rhombohedral LuZnPO (R-3m), -2.4% axial strain in the [1-100] direction by MACE-MPA-0 (machine-learned potential) => energy relative to the unstrained cell 4.447 meV/atom, uniaxial stress, positive in tension -3.715 GPa
hexagonal ordered Si0.5Ge0.5 (P-6m2), under biaxial strain of +0.5% in the (0001) plane by OFR2 => energy relative to the unstrained cell 0.187 meV/atom, mean in-plane stress, positive in tension 1.080 GPa
orthorhombic VRh (Cmmm), (100) biaxial strain, ε∥ = +4.5%, ε⊥ = 0 by SevenNet-0 (machine-learned potential) => energy relative to the unstrained cell 70.46 meV/atom, mean in-plane stress, positive in tension 16.46 GPa
Al2Se5 (I4/m), +2% uniaxial strain along [100] by PET-MAD-S 1.6 (machine-learned potential) => energy relative to the unstrained cell 1.428 meV/atom, uniaxial stress, positive in tension 0.908 GPa
orthorhombic AuC2N3 (Cmcm), under biaxial strain of -2.4% in the (001) plane by r2SCAN+D3(BJ) => energy relative to the unstrained cell 2.151 meV/atom, mean in-plane stress, positive in tension -1.130 GPa
tetragonal Sc4Co (I4/m), under biaxial strain of +0.5% in the (100) plane by MACE-MPA-0 (machine-learned potential) => energy relative to the unstrained cell 0.207 meV/atom, mean in-plane stress, positive in tension 0.325 GPa
rhombohedral ordered In0.4Al0.6As0.6P0.4 (R3m), under biaxial strain of +1% in the (0001) plane by PBEsol => energy relative to the unstrained cell 2.187 meV/atom, mean in-plane stress, positive in tension 1.452 GPa
cubic Na3Sb, +1% axial strain in the [001] direction by r2SCAN => energy relative to the unstrained cell 0.002 meV/atom, uniaxial stress, positive in tension 0.029 GPa
rhombohedral Y2Sc3In2N7 (R3m), under biaxial strain of -3% in the (0001) plane by PET-OMat-S (machine-learned potential) => energy relative to the unstrained cell 29.83 meV/atom, mean in-plane stress, positive in tension -13.00 GPa
rhombohedral ZnAlAsS (R3m), (0001) biaxial strain, ε∥ = -3.6%, ε⊥ = 0 by r2SCAN => energy relative to the unstrained cell 34.77 meV/atom, mean in-plane stress, positive in tension -7.730 GPa
ε-Au3In, under biaxial strain of +1.5% in the (001) plane by r2SCAN (remark: doubtful) => energy relative to the unstrained cell 3.252 meV/atom
GeSb2S4 (R-3m), -3% biaxial strain in the (0001) plane, other dimensions held by r2SCAN+rVV10 => energy relative to the unstrained cell 19.00 meV/atom, mean in-plane stress, positive in tension -4.699 GPa